Computed values

ordered BeGeP1.5As0.5 (C2, monoclinic) was studied in hybrid DFT (HSE06), where its computed E_g^dir equals 1.795 eV and its hole eff. mass (directional harmonic avg.) equals 0.245 m₀.